First-principles data

At the r²SCAN level, InHfPt2 [Fm-3m, no. 225] shows a magnetic moment of 0.00 μB/atom.

According to r²SCAN, the (101) surface plane of Pd2PbO4 [I4_1/a, no. 88] has a surface energy of 1.11 J/m2.